When SiH3SiH2 adsorbed on Mo(321) precovered with 1.8 acac per nm² (1.67 nm² cell, acac: acetylacetonate) is calculated with rev-vdW-DF2 (remark: this method missed its lab check on clean surfaces; an adsorbate has partly split; an adsorbed state may be short-lived; the layer has a lower arrangement that the search missed; the clean surface was searched harder than the layer; the clean surface's cell may differ in width), the change in adsorption energy from the clean surface (positive if weaker) is 0.95 eV.
We ran RPBE//rev-vdW-DF2 on RhCl(CO)2 on CH3/Rh(211) at a precoverage of 7.5 CH3/nm² (1.07 nm² cell) (remark: the same calculation in rev-vdW-DF2 missed its lab check on clean surfaces; the layer rearranges into a higher form than its reference, and a lower one may exist; an adsorbed state may be short-lived; it may split as it lands) and found that its change in adsorption energy from the clean surface (positive if weaker) is 3.60 eV.
When (CH3)3CNH2 adsorbed on Ru(0001) precovered with 3.1 Me-amd per nm² (1.59 nm² cell, Me-amd: N,N'-dimethylacetamidinate) is calculated with optB88-vdW//rev-vdW-DF2 (remark: the same calculation in rev-vdW-DF2 missed its lab check on clean surfaces; the clean surface's cell may differ in width; it binds differently on the clean surface), the change in adsorption energy from the clean surface (positive if weaker) is 0.97 eV.